Simulation summary

At the HSE06 on r2SCAN+rVV10 geometries level, an unsupported (001) nanosheet comprising 2 cationic layers of orthorhombic Pca21-HfO2 (polar axis [001], clean surfaces, cell relaxed in plane, unrelaxed areas, surfaces named by the polarization before relaxation) (remark: not checked against measurements; the film left that phase as it relaxed, and what it became depends on the search; the k-mesh can miss a band edge) shows an ionisation energy of the positively polarised face of 9.53 eV, an IE of the P⁻ face of 9.53 eV, an E_vac − E_CBM at the positive polar face of 2.75 eV, an electron affinity E_vac − EC on the side with negative bound polarization charge of 2.75 eV and a calculated electronic band gap (counting any surface states) of 6.8 eV. At the rev-vdW-DF2 level, CF3C(O)CO adsorbed on Rh(211) shows a shortest O–Rh bond length between adsorbate and surface of 2.01 Å, a shortest C–Rh bond length between adsorbate and surface of 1.98 Å, a longest O-C bond length in the adsorbate of 1.34 Å, a longest intra-adsorbate C-C bond length of 1.54 Å and a longest C-F bond length in the adsorbate of 1.36 Å. According to PBEsol on HSE06 geometries, interstitial Ir in alpha-quartz SiO2 [P3221] (charge +1, spin 1, about C2 symmetry, nucleus: Si with 4 O at 1.60 to 1.63 Å, 3.4 Å from the atom with the most spin, mean of 2 alike) (remark: the isotropic part lacks core polarization) has a Fermi-contact hyperfine coupling a for silicon-29 of 1.30 MHz and an axial spin-dipolar term b of the ²⁹Si A-tensor (A∥ = a_iso + 2b) of -0.36 MHz. According to DD-r2SCAN, a pair made of an interstitial H atom and an interstitial O atom (H_i–O_i) in zinc-blende SiGe [F-43m] (chemically ordered alloy, most stable configuration at every charge state) (remark: not checked against measurements) has a relaxation volume (charge state -1, electron reservoir at the VBM) of 11.6 Å3, a relaxation volume ΔV_rel of the -1 charge state, Fermi energy at the conduction band edge of 14.2 Å3, a biaxial strain coefficient of the defect formation energy ((001) plane, tensile positive), lowest value over all orientations, charge state -1, Fermi energy at the valence-band edge of -84 meV/%, a (dE_f/dε_∥)_max over orientations, (001) biaxial strain, tension positive, q = -1, EF = E_VBM of -76 meV/%, a rate of change of the formation energy with uniaxial-stress tensile strain along [110], q = -1, Fermi energy at the valence band edge, lowest value over orientations of -90 meV/% and an upper limit over orientations of the formation energy vs. tensile strain slope, uniaxial stress along [110], charge -1, Fermi energy at the valence band edge of 9 meV/%. According to ωB97M-V/C-PCM//B3LYP-D4, the aqueous cleavage of the Ge-Ge bond of GeH2(GeH3)-GeH3 (a cluster model of germanium) by acid hydrolysis with H3O⁺ (3 further explicit waters, etchant at 1 mol/L, an alternative to the lowest path found, dissociative path) (remark: this method missed its lab check; rough, as a constrained structure stands in for a saddle; ωB97M-V's barriers for Ge and SiGe are far above those from measured etch rates) has a Gibbs free energy barrier at 25 °C (largest rise from the reactants or any preceding minimum) of 218.1 kJ/mol. According to r2SCAN with semicore states, an O atom (bonded to 2 In and 2 Zn at 1.95 to 2.26 Å) in low-density amorphous InGaZnO4 (5.24 g/cm³) (no defects, quench #8) (remark: such values missed their lab check; a learned potential made the glass) has a ¹⁷O quadrupole coupling constant (C_Q) of -1.50 MHz. At the r2SCAN+rVV10 level, the reaction [C4H11O3P]* + Ru(tmm)(CO)3 → [C4H11O3P]Ru(tmm)(CO)2* + CO (Ru(tmm)(CO)3 = tricarbonyl(trimethylenemethane)ruthenium) at a full inhibitor layer of butylphosphonic acid (bound by BuPO3H2 + OH* → PC4H10O3* + H2O; 3.4 per nm²) on amorphous TiO2 with 4.1 OH per nm² (1.46 nm² cell) (remark: an unconfirmed saddle; one patch of a glass that a learned potential made) shows a Ru–O distance of the forming or breaking bond in the activated complex of 2.76 Å and a Ru–C distance of the forming or breaking bond in the activated complex of 2.86 Å. According to r2SCAN with HSE06 band edges + a polaron self-interaction correction, a Na dopant on a Hf site (Na_Hf) in HfZrO4 (HZO) [Cmmm] has a ZPL position for electron capture by a center of charge -2 of 4.22 eV, a lattice reorganization energy λ (e⁻ capture, initial q = -2) of 1.48 eV, an average phonon energy ⟨ħω⟩ for electron trapping at a defect of charge -2 of 51 meV, a lower bound on the Huang–Rhys factor S for electron capture in charge state -2 of 29.1, a classical electron capture barrier ΔEb (initial charge -2) of 1.27 eV and a PL FWHM (300 K, electron capture, initial charge -2) of 0.74 eV. At the HSE06-D3(BJ)//r2SCAN+rVV10 level, the reaction N-H* + N-SiH2Cl* → (N)2SiH2* + HCl (later ligand exchange; following N-H* + SiH2Cl2 → N-SiH2Cl* + HCl; the grafted Si is bonded to one NH of the surface) on β-Si3N4 (0001) surface with NH2 and NH densities of 6.0 and 6.0 nm⁻², respectively (A = 1.50 nm² per surface cell) (remark: not checked against measurements) shows a ΔE_rxn (separated products, best site found) of 1.14 eV. At the r2SCAN+rVV10 with HSE06 band edges level, P on B's site in h-BN [P63/mmc] (in the growth that favours it most, with chemical potentials relative to the elements of 0 eV for P and -1.77 eV for B) (remark: the defect may not keep this charge in a larger cell; not checked against measurements) shows a formation energy at the VBM for charge state -1 of 7.79 eV. According to PBEsol at r2SCAN's lattice, Pt on Si's site next to interstitial H in diamond cubic Si [Fd-3m] (charge 0, Cs symmetry, local vibrational mode: the highest of 3, mainly a stretch of Pt-H) has a harmonic mode frequency ω (64-site supercell, Brillouin zone sampled at one point) of 1865 1/cm. At the HSE06 level, a N-on-Al antisite defect (N_Al) in wurtzite aluminum nitride (charge -2, spin 1, about Cs symmetry, nucleus: Al with 4 N at 1.88 to 1.89 Å, 4.47 Å from the atom with the most spin, mean of 2 alike) shows a quadrupole coupling constant CQ(²⁷Al) of -0.80 MHz, an asymmetry parameter η of 0.75, a spin density integrated over the atom's Voronoi cell of 0.002 electrons and an atomic p spin population ρp (PAW sphere) of 0.001 electrons. At the PBE0-D3(BJ)/SMD//B3LYP-D4 level, the aqueous cleavage of the Si-Si bond of SiH(OSiH3)2-SiH3 (a cluster model of silicon's native oxide) by water (3 further explicit waters, in pure water, an alternative to the lowest path found, associative path) (remark: this method missed its lab check) shows a Gibbs free energy barrier at 25 °C (largest rise from the reactants or any preceding minimum) of 99.5 kJ/mol. According to r2SCAN+SOC, Li2RhGa [F-43m] (r2SCAN structure) has a Sharvin conductance per unit area through the (001) plane of 0.806 ×10¹⁵ S/m², a Sharvin conductance per unit area through the (110) plane of 0.762 ×10¹⁵ S/m² and a Sharvin conductance per unit area through the (111) plane of 0.764 ×10¹⁵ S/m². At the r2SCAN level, monolayer SnSe in the SnS structure (ε_armchair = +2%, zigzag axis fixed, relaxed from a polar configuration) (remark: not checked against measurements) shows a lattice period along the armchair axis of 4.701 Å, an a_zigzag of 4.158 Å, a vertical centre-to-centre distance between the highest and lowest atoms of 2.91 Å, an armchair-axis polar displacement δ of the metal atoms of 0.496 Å, an in-plane P_2D of 368 pC/m and an effective charge from the dipole moment per metal atom divided by its polar displacement of 4.5 e. According to rev-vdW-DF2, CH3O(ads) on Ru(0001) (in-plane cell area 1.02 nm²) has an integral formation energy per adsorbate at 8.8 nm⁻² coverage, vs. CH4(g), H2O(g) and H2(g) of 0.72 eV, an integral formation energy per adsorbate at 9.8 nm⁻² coverage, vs. CH4(g), H2O(g) and H2(g) of 0.84 eV, an integral formation energy per adsorbate at 10.8 nm⁻² coverage, vs. CH4(g), H2O(g) and H2(g) of 1.03 eV and an integral formation energy per adsorbate at 11.8 nm⁻² coverage, vs. CH4(g), H2O(g) and H2(g) of 1.18 eV.